PBE+D3(BJ) predicts that RuFeCTe (Pmn21) has a lattice constant a of 2.938 Å, a lattice constant b of 8.085 Å, a lattice constant c of 5.246 Å, a density of 7.902 g/cm³, a mean distance to the nearest neighbour of 2.174 Å and a mean spacing of the layers of 8.085 Å.
DFT (PBE) predicts that Hg at the Cd position in D019 Mg0.25Cd0.75 (on 1 of 18 sublattice sites) has a lattice constant a of 6.286 Å, a lattice constant c of 5.120 Å, a mean distance from the doped site to its 12 nearest neighbours of 3.144 Å and a change in volume per atom of 0.133 %.